Simulation summary

the study of a defect (r2SCAN, against HSE06's band edges) predicts that sodium replacing bismuth in V2Bi24O41 in P222 has an E_f(defect) at E_F = (E_V + E_C)/2 for the most favorable chemical potentials of 0.26 eV.
the study of a defect (r2SCAN+rVV10, against HSE06's band edges) gives cobalt replacing silver in SnCdAg2SeS3 in Cm an E_f(defect) at E_F = (E_V + E_C)/2 for the most favorable chemical potentials of 0.48 eV.
the study of a defect (r2SCAN+rVV10, against HSE06's band edges, with one trapped carrier's self-interaction removed) predicts that germanium replacing arsenic in xenotime-type DyAsO4 has an E_f(defect) at E_F = (E_V + E_C)/2 for the most favorable chemical potentials of 0.53 eV.
the study of a defect (r2SCAN, against HSE06's band edges) gives interstitial Ca in ErVO4 in I41/a an E_f(defect) at E_F = (E_V + E_C)/2 for the most favorable chemical potentials of 3.08 eV and an energy to form the interstitial from its elemental reservoir at a mid-gap Fermi level of -0.71 eV.
the study of a defect (r2SCAN, against HSE06's band edges) gives interstitial manganese in A-type La2O3 an E_f(defect) at E_F = (E_V + E_C)/2 for the most favorable chemical potentials of 1.83 eV and an energy to form the interstitial from its elemental reservoir at a mid-gap Fermi level of 1.83 eV.
the study of a defect (r2SCAN, against HSE06's band edges) gives interstitial C in Ag2AlBS4 in I-4 an E_f(defect) at E_F = (E_V + E_C)/2 for the most favorable chemical potentials of 3.43 eV and an energy to form the interstitial from its elemental reservoir at a mid-gap Fermi level of 3.43 eV.
the study of a defect (r2SCAN, against HSE06's band edges) predicts that tin replacing zinc in InZn2AgTe4 in I-42m has an E_f(defect) at E_F = (E_V + E_C)/2 for the most favorable chemical potentials of 0.98 eV.
the study of a defect (r2SCAN, against HSE06's band edges) gives interstitial Co in MgTa2N3 in P63/mcm an E_f(defect) at E_F = (E_V + E_C)/2 for the most favorable chemical potentials of 7.86 eV and an energy to form the interstitial from its elemental reservoir at a mid-gap Fermi level of 7.86 eV.
the study of a defect (r2SCAN+rVV10, against HSE06's band edges) gives Mn on Sn's site in MgCdSn2As4 in I-4 an E_f(defect) at E_F = (E_V + E_C)/2 for the most favorable chemical potentials of 1.45 eV and a defect formation energy at mid-gap on the lowest-energy site under the most favorable growth conditions of 1.43 eV.
the study of a defect (r2SCAN, against HSE06's band edges) gives interstitial Ga in Ca5Zr3F22 in P21212 an E_f(defect) at E_F = (E_V + E_C)/2 for the most favorable chemical potentials of -0.12 eV and an energy to form the interstitial from its elemental reservoir at a mid-gap Fermi level of -0.12 eV.
the study of a defect (r2SCAN+rVV10, against HSE06's band edges) predicts that interstitial fluorine in CdAg2SiTeSe3 in Cm has an E_f(defect) at E_F = (E_V + E_C)/2 for the most favorable chemical potentials of 0.98 eV and an energy to form the interstitial from its elemental reservoir at a mid-gap Fermi level of -3.02 eV.
the study of a defect (r2SCAN, against HSE06's band edges, with one trapped carrier's self-interaction removed) gives lutetium replacing palladium in PdMgSm2O6 in P2_1/c an E_f(defect) at E_F = (E_V + E_C)/2 for the most favorable chemical potentials of 1.43 eV.
the study of a defect (r2SCAN, against HSE06's band edges) predicts that interstitial arsenic in ordered Sn0.25Ge0.5Si0.25 in I-42d has an E_f(defect) at E_F = (E_V + E_C)/2 for the most favorable chemical potentials of 3.28 eV and an energy to form the interstitial from its elemental reservoir at a mid-gap Fermi level of 3.03 eV.
the study of a defect (r2SCAN, against HSE06's band edges) gives interstitial manganese in AlGaCu2S4 in I-4 an E_f(defect) at E_F = (E_V + E_C)/2 for the most favorable chemical potentials of 2.82 eV and an energy to form the interstitial from its elemental reservoir at a mid-gap Fermi level of 1.83 eV.
the study of a defect (r2SCAN, against HSE06's band edges) gives interstitial Ni in zircon-type ScPO4 in I41/amd an E_f(defect) at E_F = (E_V + E_C)/2 for the most favorable chemical potentials of 3.23 eV and an energy to form the interstitial from its elemental reservoir at a mid-gap Fermi level of 3.23 eV.
the study of a defect (r2SCAN+rVV10, against HSE06's band edges) gives lithium replacing mercury in ordered Hg0.25Cd0.75S in P-43m an E_f(defect) at E_F = (E_V + E_C)/2 for the most favorable chemical potentials of 0.36 eV.
the study of a defect (r2SCAN, against HSE06's band edges, with one trapped carrier's self-interaction removed) gives nitrogen replacing oxygen in W2BiAgO8 in C2/m an E_f(defect) at E_F = (E_V + E_C)/2 for the most favorable chemical potentials of 3.87 eV.
the study of a defect (r2SCAN+rVV10, against HSE06's band edges) gives interstitial lithium in HgCu2SiTe2Se2 in C2 an E_f(defect) at E_F = (E_V + E_C)/2 for the most favorable chemical potentials of 0.88 eV and an energy to form the interstitial from its elemental reservoir at a mid-gap Fermi level of -1.06 eV.
the study of a defect (r2SCAN, against HSE06's band edges) predicts that mercury replacing zinc in Zn2GeSiP4 in I-4 has an E_f(defect) at E_F = (E_V + E_C)/2 for the most favorable chemical potentials of 0.17 eV and a defect formation energy at mid-gap on the lowest-energy site under the most favorable growth conditions of 0.17 eV.
the study of a defect (r2SCAN, against HSE06's band edges) gives magnesium replacing indium in ordered In0.5Al0.5P in P-4m2 an E_f(defect) at E_F = (E_V + E_C)/2 for the most favorable chemical potentials of 0.31 eV.
the study of a defect (r2SCAN, against HSE06's band edges) predicts that interstitial magnesium in diamond-cubic Ge in Fd-3m has an E_f(defect) at E_F = (E_V + E_C)/2 for the most favorable chemical potentials of 2.51 eV and an energy to form the interstitial from its elemental reservoir at a mid-gap Fermi level of 1.98 eV.
the study of a defect (r2SCAN, against HSE06's band edges) gives a selenium vacancy in Bi2O2Se in I4/mmm an E_f(defect) at E_F = (E_V + E_C)/2 for the most favorable chemical potentials of -0.27 eV.
the study of a defect (r2SCAN+rVV10, against HSE06's band edges) predicts that interstitial carbon in CdI2-type SiS2 has an E_f(defect) at E_F = (E_V + E_C)/2 for the most favorable chemical potentials of 2.46 eV and an energy to form the interstitial from its elemental reservoir at a mid-gap Fermi level of 2.46 eV.
the study of a defect (r2SCAN+rVV10, against HSE06's band edges) predicts that As on Se's site in Na3SbSe3 in P213 has an E_f(defect) at E_F = (E_V + E_C)/2 for the most favorable chemical potentials of 1.19 eV.